ordered Ge0.125Si0.875C (space group R3m) was studied in DFT (PBE), where its V/N equals 10.7 Å^3/atom.
Within PET-OMat-S (machine-learned potential), Sr2ZrSnS6 (space group P-3m1) (at 4.5 GPa) is found to have a V/N of 23.0 Å^3/atom.